Simulation summary

compound & space group & system & functional & result \\
\hline
B1 Pb1 Sc3 & Pm-3m & - & PET-OMat-S (machine-learned potential) & formation energy -0.52 eV/atom \\
Ag3Cu3Sn2 & Pm & -1% biaxial strain in the (001) plane & PBE & density of states within about 0.2 eV of the Fermi level 0.248 states/eV per atom; energy relative to the unstrained cell 0.717 meV/atom; mean in-plane stress, positive in tension -0.577 GPa \\